DFT results

With hybrid DFT (HSE06), we obtain for Bi substituting for Te (next to 1 Al) in LaAlTe2 (Pm) (1 in 12) a ΔE_sub of 2.01 eV.

With DFT-PBEsol, we obtain for Ca replacing Sc (Ca(Sc)) (next to 6 Cl) in NiSc7Cl12 (R-3, rhombohedral) (site fraction 1/14) a ΔE_sub of -1.42 eV.

Calculations on Si replacing Sb (Si(Sb)) (site 3 of 6) in Ga2InSb3 (P3m1, trigonal) (site fraction 1/18) with DFT (LDA) yield a ΔE_sub of 0.77 eV.

With BLYP, we obtain for Nb replacing Ta (Nb(Ta)) in MoTaZr2C4 (P1, triclinic) (site fraction 1/4) (remark: doubtful: it includes the strain energy of another functional's geometry) a ΔE_sub of 0.12 eV.

With MACE-MPA-0 (machine-learned potential), we obtain for substitutional vanadium (12-fold site) in beta-W (site fraction 1/32) a ΔE_sub of -0.38 eV.

With MACE-MPA-0 (machine-learned potential), we obtain for Zn replacing Si (Zn(Si)) in Al2Fe3Si (P-3m1, trigonal) (site fraction 1/9) a ΔE_sub of 1.86 eV.

Calculations on Si replacing Cu (Si(Cu)) in CuCaO2 (P4/mmm, tetragonal) (site fraction 1/8) with PET-OMAD-S (machine-learned potential) yield a ΔE_sub of -4.53 eV.

Calculations on Sb replacing Si (Sb(Si)) in MgNa4Si2Se6 (C2, monoclinic) (site fraction 1/4) with DFT (r2SCAN) (remark: doubtful) yield a ΔE_sub of 2.19 eV.

With DFT (LDA), we obtain for Ag replacing Mg (Ag(Mg)) in Mg4As3 (I-43d, cubic) (site fraction 1/16) (remark: doubtful: it includes the strain energy of another functional's geometry) a ΔE_sub of 1.01 eV.

With r2SCAN+D3(BJ), we obtain for As replacing Se (As(Se)) (site 4 of 4) in 4Ha-NbSe2 (site fraction 1/24) a ΔE_sub of 1.69 eV.

With DFT (LDA), we obtain for Cd replacing Au (Cd(Au)) (next to 5 Au and 6 Cu) in Cu5Au6 (Immm, orthorhombic) (site fraction 1/18) (remark: doubtful: it includes the strain energy of another functional's geometry) a ΔE_sub of -0.21 eV.

Calculations on N replacing O (N(O)) (site 2 of 3) in Al3EuB4O12 (R32, rhombohedral) (site fraction 1/24) with SevenNet-l3i5 (machine-learned potential) yield a ΔE_sub of 5.24 eV.

Calculations on Pd replacing Ni (Pd(Ni)) in NiTi2 (Fd-3m, cubic) (site fraction 1/8) with DFT (r2SCAN) yield a ΔE_sub of -0.26 eV.

With SevenNet-0 (machine-learned potential), we obtain for Hf substituting for Ca in Ca2LaAl9 (R-3m) (1 in 8) a ΔE_sub of 0.25 eV.

With r2SCAN+D3(BJ)-ATM, we obtain for Br substituting for Cl in Fr2AgInCl6 (Fm-3m) (1 in 24) a ΔE_sub of 0.36 eV.

With DFT (r2SCAN), we obtain for O replacing N (O(N)) (site 1 of 4) in Al4GaBN6 (P3, trigonal) (site fraction 1/18) a ΔE_sub of -0.28 eV.

With DFT-PBEsol, we obtain for Ge replacing Al (Ge(Al)) in K2H2AlOF5 (Cmcm, orthorhombic) (site fraction 1/4) a ΔE_sub of 6.30 eV.

With DFT (r2SCAN), we obtain for Si replacing Ge (Si(Ge)) (4-fold site) in Ga4AgSr2Ge3 (C222, orthorhombic) (site fraction 1/9) a ΔE_sub of 0.33 eV.

Calculations on Cu replacing Cd (Cu(Cd)) (site 4 of 4) in ZnCd4S4Te (R3m, rhombohedral) (site fraction 1/16) with DFT-PBEsol (remark: doubtful: it includes the strain energy of another functional's geometry) yield a ΔE_sub of 1.18 eV.

Calculations on Pt replacing Ni (Pt(Ni)) in NiRb2Br4Cl2 (I4/mmm, tetragonal) (site fraction 1/4) with SevenNet-0 (machine-learned potential) (remark: doubtful: it relaxed to a cell whose proportions differ from the given one's by over 8%) yield a ΔE_sub of -0.94 eV.

With hybrid DFT (HSE06), we obtain for Nb substituting for Ti in delta′-Ti2N (I41/amd) (1 in 20) a ΔE_sub of 0.72 eV.

Calculations on Au replacing Ni (Au(Ni)) in Heusler Ni2LiGe (site fraction 1/16) with hybrid DFT (HSE06) (remark: doubtful: it includes the strain energy of another functional's geometry) yield a ΔE_sub of 0.72 eV.

With SOGGA, we obtain for Sn replacing Al (Sn(Al)) (next to 3 Ag, 6 Al and 3 Cu) in Al4CuAg2 (R3m, rhombohedral) (site fraction 1/16) (remark: doubtful: it includes the strain energy of another functional's geometry) a ΔE_sub of 0.42 eV.

Calculations on La replacing Ba (La(Ba)) in Mg2BaSi2 (I4/mmm, tetragonal) (site fraction 1/5) with OFR2 (remark: doubtful: it includes the strain energy of another functional's geometry) yield a ΔE_sub of -0.17 eV.

With hybrid DFT (HSE06), we obtain for Pb replacing Ge (Pb(Ge)) in chalcopyrite ZnGeAs2 (site fraction 1/10) a ΔE_sub of 0.70 eV.

With DFT (r2SCAN), we obtain for Y replacing La (Y(La)) in ScLaB2O6 (R-3, rhombohedral) (site fraction 1/4) a ΔE_sub of 0.02 eV.

Calculations on Sb replacing Si (Sb(Si)) in Ga2LaSi2 (P-3m1, trigonal) (site fraction 1/18) with r2SCAN+SOC yield a ΔE_sub of -0.18 eV.

Calculations on S substituting for Br (site 1 of 2) in Sc4BBr3Cl2 (P-1) (1 in 9) with hybrid DFT (HSE06) (remark: doubtful: it includes the strain energy of another functional's geometry) yield a ΔE_sub of -0.27 eV.

Calculations on As replacing N (As(N)) in TiHf4CN4 (I4/m, tetragonal) (site fraction 1/16) with DFT (r2SCAN) (remark: doubtful) yield a ΔE_sub of 5.06 eV.

Calculations on Li replacing Ag (Li(Ag)) (14-fold site) in Ag3PdLa4 (P4/mmm, tetragonal) (site fraction 1/12) with DFT-PBEsol yield a ΔE_sub of 0.57 eV.

With hybrid DFT (HSE06), we obtain for P substituting for O in RuO2 (Pa-3) (1 in 32) a ΔE_sub of 2.16 eV.

With r2SCAN+rVV10, we obtain for S replacing O (S(O)) in WFr2OCl5 (I4mm, tetragonal) (site fraction 1/4) a ΔE_sub of 2.40 eV.